DFT results

compound  symmetry  case  method  remark  result
1T-NbS2  P-3m1  -  PBEsol+DMFT  -  maximum long-time d-shell magnetic moment in the paramagnetic phase 0.140 Bohr magnetons; maximum instantaneous local moment of a d shell 1.675 Bohr magnetons; quasiparticle mass enhancement 1.111
V2MoFe  Fm-3m  -  r²SCAN  -  lattice parameter along the a axis 5.903 angstrom; density ρ 8.193 g cm⁻³; avg. NN distance r_NN 2.556 angstrom
SrZrSeO6  P312  -  HSE06  -  calculated VBM–CBM gap 3.82 eV
C₇Si₆Ti  No. 160  -  TASK  -  calculated VBM–CBM gap 1.36 eV
Au₂MgMnN₂Pt₄  No. 139  -  LDA  not the ground state  mean density of states in a window of roughly ±0.2 eV centred on E_F 0.391 states/eV per atom; degree of spin polarisation around E_F -3.11 %; highest spin moment of any atom 3.381 Bohr magnetons
Cd2SnGeP4  I-4  +2.4% biaxial strain in the (100) plane  OFR2  -  strain energy E_s 7.610 meV atom⁻¹; average in-plane stress (σ_xx + σ_yy)/2 (tensile > 0) 2.088 GPa
ordered PbS₀.₂₅Se₀.₅Te₀.₂₅  No. 160  at 3 gigapascals  r²SCAN  -  volume 28.4 A^3/atom
CNbSiZr  No. 187  -  r²SCAN  -  heat of formation -0.75 eV atom⁻¹
Cr3Si-type PtV₃  -  +2.4% (001) biaxial strain  GGA-PBEsol  -  frequency of the lowest Γ-point optical mode (negative values denote imaginary frequencies) 82.38 cm-1
chalcopyrite-type CuN₂P  -  -0.8% (110) biaxial strain  LDA  -  volume 9.2 A^3/atom
As₄CdGa₂Ge  No. 121  keeping the CdGa₂SnAs₄ lattice  GGA-PBEsol  -  frequency of the lowest Γ-point optical mode (negative values denote imaginary frequencies) 61.15 cm-1
MnAlF5  Immm  -  GGA-PBEsol  -  frequency of the lowest Γ-point optical mode (negative values denote imaginary frequencies) 36.02 cm-1